Simulation summary

Calculations on Mn-doped 4H-SiC (P6₃mc, 3.0×10²¹ cm⁻³, 6.25% of C sites substituted) (neutral charge state, periodic dopant images, hexagonal site coordinated by 4 Si, cell held at the pristine r2SCAN lattice, point symmetry m (Cs), SOC neglected) with TASK on r2SCAN geometries (remark: not checked against measurements; another form is close in energy, and other methods may prefer it) yield a computed mean energy of the minority-spin Mn d level in the gap (above the valence band edge) of 1.26 eV, a computed bottom of the minority-spin Mn d level in the gap (above the valence band edge) of -0.16 eV, a computed top of the minority-spin Mn d level in the gap (above the valence band edge) of 2.25 eV, a filling of the minority-spin Mn d level in the gap of 100 % and a share on Mn of the minority-spin Mn d level in the gap of 63 %.